Compound	Symmetry	Functional	Result
LaTaO4	Pbca	r2SCAN shifted to the HSE06 gap	refractive index for 589 nm light polarised parallel to the a-axis 2.12; n (E ∥ b, λ = 589 nm) 2.17; c-axis refractive index at 589 nm 2.15
Y2C3N6	No. 167	r2SCAN shifted to the HSE06 gap	ordinary-ray index of refraction at a wavelength of 589 nm 1.71; c-axis refractive index at 589 nm 2.33
La2NICl2	No. 12	r2SCAN+rVV10 shifted to the HSE06 gap	RI at 589 nm (vibration direction 11° from a) 2.15; principal index of refraction at λ = 589 nm with vibration direction 38° from c 2.23; n (E ∥ b, λ = 589 nm) 2.23
C12H8N4NiO2	P21/c	r2SCAN+rVV10 shifted to the HSE06 gap	RI at 589 nm (vibration direction 33° from a) 1.72; principal index of refraction at λ = 589 nm with vibration direction 35° from c 2.00; n (E ∥ b, λ = 589 nm) 2.07
AlFeLa3S7	No. 173	r2SCAN shifted to the HSE06 gap	ordinary-ray index of refraction at a wavelength of 589 nm 2.43; c-axis refractive index at 589 nm 2.44
SnZnF4	No. 15	r2SCAN shifted to the HSE06 gap	n (E ∥ b, λ = 589 nm) 1.78; RI at 589 nm (almost normal to the bc plane) 1.79; principal index of refraction at λ = 589 nm with vibration direction 9° from c 1.80
RhCuCsBr6	No. 5	r2SCAN+rVV10 shifted to the HSE06 gap	principal index of refraction at λ = 589 nm with vibration direction 4° from c 2.01; RI at 589 nm (almost normal to the bc plane) 2.22; n (E ∥ b, λ = 589 nm) 2.36
NdDy3S6	P21/m	r2SCAN shifted to the HSE06 gap	RI at 589 nm (vibration direction 5° from a) 2.65; n (E ∥ b, λ = 589 nm) 2.69; refractive index approximately perpendicular to (001) at a wavelength of 589 nm 2.69